| formula | space group | theory | result |
|---|---|---|---|
| tetragonal Al<sub>4</sub>As<sub>8</sub>GaIn<sub>3</sub> | P-42m | r2SCAN meta-GGA | bulk modulus B 68 GPa |
| InCrO3 | Pnma | r²SCAN+U | formation enthalpy -2.12 eV atom⁻¹ |